According to G0W0@r2SCAN, before the exciton, rhombohedral CsMg(BF₄)₃ (R3c, no. 161) has a computed QP gap Eg (G₀W₀, no e–h interaction) of 13.50 eV.